Simulation summary

Calculations on neutral Ga_Mn in CuMn₄GaSe₈ in I4̄m2, No. 119 (supercell size: 28 atoms, reference: pure elements) with r²SCAN yield an E_f of 0.71 eV. With r²SCAN, we obtain for neutral Fᵢ in CdSbO₃ in R3, No. 146 (supercell size: 30 atoms, reference: pure elements) an E_f of -2.35 eV. With PET-OMat-S (machine-learned potential), we obtain for a neutral Sb vacancy (site 2 of 3) in InGa3AsSb3 in Pmm2 (32-atom cell, from the pure elements) (remark: doubtful) an E_f of 1.80 eV. Calculations on neutral Agᵢ in CaAu₄Ag₂ in I4/mmm, No. 139 (supercell size: 28 atoms, reference: pure elements) with PET-MAD-S 1.6 (machine-learned potential) yield an E_f of 2.13 eV.